Computed values

Formula	Symmetry	Theory	Result
Li2EuGeSe4	I-42m	HSE06	calculated least direct gap 1.87 eV
hardystonite (ZnCa2Si2O7)	-	HSE06	calculated least direct gap 6.26 eV; calculated band gap with spin-orbit coupling 5.91 eV
cesium iron sulfide Cs7Fe4S8	Cc, no. 9	r2SCAN+rVV10	calculated least direct gap 1.02 eV
potassium cobalt bromide K2CoBr5	I4mm, no. 107	r2SCAN+U+rVV10	calculated least direct gap 0.26 eV